When KCaIBr2 (Cmcm) is calculated with r2SCAN+rVV10 shifted to the HSE06 gap, the direct absorption onset at α = 1 μm⁻¹ is 5.61 eV, the calculated absorption onset relative to the band gap is 0.75 eV, the direct absorption onset at α = 10 μm⁻¹ is 6.07 eV, the direct absorption coefficient at 589 nm is 0.00 per μm and the theoretical maximum power conversion efficiency of a 0.5 μm thick solar cell from direct absorption is 0.0 %.
When Ti5GaSi2 (I4/mcm) is calculated with r²SCAN, the elastic shear modulus is 83.3 GPa, the elastic modulus (E) is 206 GPa, the Poisson coefficient is 0.24, the ρ is 4.81 g/cc, the bulk modulus (K) is 128 GPa and the Ranganathan–Ostoja-Starzewski anisotropy index is 0.34.
When Y4PdTe2Se (P2/m) is calculated with r2SCAN+rVV10, the volume per atom is 27 Å^3/atom.
When Na3CeY2O6 (C2/m) is calculated with r2SCAN+U, the electron effective mass for density of states calculations is 1.5 m0, the conduction-band effective DOS at room temperature is 4.6e+19 cm⁻³, the energy difference from the first conduction band to the next with the same spin is 0.23 eV, the opposite-spin CB edge relative to the overall CB minimum is 0.07 eV, the DOS effective mass m*_DOS (holes) is 24 m0 and the effective density of states in the valence band at room temperature is 2.9e+21 cm⁻³.
When C8H4KNO2 (P21/c) is calculated with r2SCAN+rVV10 shifted to the HSE06 gap, the direct absorption onset at α = 1 μm⁻¹ is 3.88 eV, the calculated absorption onset relative to the band gap is 0.07 eV, the direct absorption onset at α = 10 μm⁻¹ is 4.44 eV, the direct absorption coefficient at 589 nm is 0.00 per μm and the theoretical maximum power conversion efficiency of a 0.5 μm thick solar cell from direct absorption is 0.1 %.
We ran r²SCAN on ZrTi4Rh (C2/m) and found that its C46 is 4.2 GPa.
When LiSmP4O12 (C2/c) is calculated with r²SCAN (remark: 4f levels left out), the distance to the convex hull is 0.0 meV atom⁻¹ and the ρ is 3.48 g/cc.
We ran r²SCAN on TmMn6Sn6 (P6/mmm) and found that its B0 is 65 GPa.
When Ti2MnIr (P4/mmm) is calculated with r²SCAN, the density of states at the Fermi level is 0.20 per eV per atom.
When Y3IrPt2In2Sn (Amm2) is calculated with r²SCAN, the calculated SOC-corrected band gap is 0.00 eV.
We ran r²SCAN on tin-119 Mössbauer spectra of Nb6PtSn (Pm-3) and found that its Sn isomer shift relative to CaSnO3 or SnO2 is 1.44 mm/s and its nuclear quadrupole splitting of Sn is 0.00 mm/s.
We ran r²SCAN on Zr2Mn3Fe (Ama2) and found that its B0 is 86 GPa.
When CsAgAl2Cl8 (P-3) is calculated with r2SCAN+rVV10, the distance to the convex hull is 0.0 meV atom⁻¹, the E_coh per atom is 3.64 eV atom⁻¹ and the ρ is 2.97 g/cc.
When Ca5Au4Bi (P4/mmm) is calculated with r²SCAN, the NN Ca–Au separation is 3.13 Å and the NN Ca–Bi separation is 3.39 Å.
When NbV4Mo3 (Pmmm) is calculated with r²SCAN, the N_4d(EF) of Nb in states/(eV·Nb atom) is 0.97, the N_3d(EF) of V in states/(eV·V atom) is 1.04 and the N_4d(EF) of Mo in states/(eV·Mo atom) is 0.61.
When BaMg2PtIn (I4mm) is calculated with r²SCAN, the heat of formation is -0.6 eV atom⁻¹.